Computed values

## VCaS₃ (space group Pnma, No. 62)
r²SCAN results
crystallographic density Dx: 3.265 g/cc
average nearest-neighbor distance: 2.469 Å
a: 6.691 Å
b: 9.120 Å
c: 6.242 Å
⟨dNN⟩ (S site, 2-fold coordination): 2.399 Å

## BaIn6Pb2 (space group P4/mmm)
r²SCAN results
computed energy band gap: 0.00 eV

## GaCrB₂O₆ (space group R-3, No. 148), +2.25% strain along [0001], no Poisson relaxation
HSE results
net magnetic moment μ: 0.30 μ_B/atom

## C6H4N2O4 (space group P21/c), at 1.5 GPa
r2SCAN+D3(BJ) results
remark: doubtful
harmonic average of the effective mass of holes over crystal directions: 3.332 m_e